When Cs$_2$LiLuF$_6$ (Fm$\bar{3}$m) is calculated with r2SCAN+rVV10, the volumetric mass density is 5.70 g/cc.

We ran r2SCAN on Li2P2S6 (Pnnm) and found that its volumetric mass density is 2.06 g/cc, its energy relative to competing phases is 37 meV/atom and its atomization energy per atom is 3.42 eV atom⁻¹.

When SrCaVO$_4$ (I4mm) is calculated with r2SCAN+U, the cell volume per atom is 12.8 A^3/atom.

When KFeSe2 (C2/c) is calculated with r2SCAN, the formation energy is -0.93 eV atom⁻¹.

When K$_2$AgTaS$_4$ (Fddd) is calculated with HSEsol, the net magnetic moment μ is 0.00 μ_B/atom.

When cubic perovskite CsMgH$_3$ (start: HSE06) is calculated with derived from G0W0@HSE06, the E$_g$(G0W0) − E$_g$(HSE06) is 1.48 eV.

We ran r2SCAN on Fe$_3$B$_2$ (Cmmm) and found that its cell volume per atom is 9.0 A^3/atom.

We ran HSE06 on NaSr$_2$LaSe$_4$ (Cmmm) and found that its theoretical E$_g$ is 2.95 eV.

When Na$_3$CrO$_4$(O$_2$)$_2$ (P2) is calculated with PBE, the net magnetic moment μ is 0.25 μ_B/atom.

When iron silicon sulfide (Fd$\bar{3}$m) is calculated with PBE, the formation energy is -0.35 eV atom⁻¹.

We ran vdW-DF-cx on PoTe$_2$ (P$\bar{3}$m1) and found that its net magnetic moment μ is 0.00 μ_B/atom.

When Ac$_2$O$_2$Se (P2$_1$/m) is calculated with PBE, the formation energy is -3.04 eV atom⁻¹.